DFT results

formula; symmetry; case; method; result
tetragonal LaVO4; I41/amd; -; PBEsol; electron effective mass 1.18 m_e
Ba₂LiIn₇; P4̄m2; -; PBEsol; volume 28.4 Å³/atom
Ni₅CdP; P4/mmm; using the Ni₅InP cell parameters; OFR2; density of states within about 0.2 eV of the Fermi level 0.904 states/eV per atom
Ti₂CoVSi₂; R3m; -; PBEsol; formation energy -0.53 eV/atom